Computed values

| formula | space group | system | method | result |
|---|---|---|---|---|
| AgMgZn | I4mm | fixed MgRhZn cell | r2SCAN | mean distance to the nearest neighbour 2.657 Å; mean distance from the Ag site to its 14 nearest neighbours 2.861 Å |
| RbLuSe2 | R-3m | on the lattice of RbLaSe2 | PBEsol | mean distance to the nearest neighbour 3.081 Å; mean distance from the Lu site to its 6 nearest neighbours 2.921 Å |
| ClHSZr | R3m | uniaxial ε_[1-100] = +2.4%, ε⊥ = 0 | r²SCAN+D3(BJ) | mean distance to the nearest neighbour 2.319 Å; shortest distance from Cl to its first shell of neighbours 2.638 Å; longest distance from Cl to its first shell of neighbours 2.730 Å |
| LiO | P-6m2 | +3% shear strain between [0001] and [11-20] | HSE06 | mean distance to the nearest neighbour 1.768 Å; shortest distance from Li to its first shell of neighbours 1.935 Å; longest distance from Li to its first shell of neighbours 2.204 Å |
| BMo | I41/amd | +2.25% [110]/[001] shear strain | r2SCAN | mean distance to the nearest neighbour 2.075 Å; shortest distance from B to its first shell of neighbours 1.851 Å; longest distance from B to its first shell of neighbours 1.886 Å |
| Ta2NiIrPt2Zn2 | C222 | +1.6% biaxial strain in the (001) plane, other dimensions held | r2SCAN | mean distance to the nearest neighbour 2.726 Å; shortest distance from Pt to its first shell of neighbours 2.717 Å; longest distance from Pt to its first shell of neighbours 2.857 Å |
| CuHfZnZr | P4mm | fixed HfZrPdZn cell | r2SCAN | mean distance to the nearest neighbour 2.828 Å; mean distance from the Cu site to its 14 nearest neighbours 3.053 Å |
| CsKNa2Se2 | P4mm | on the lattice of CsKNa2S2 | r2SCAN | mean distance to the nearest neighbour 3.025 Å; mean distance from the Se site to its 4 nearest neighbours 2.840 Å |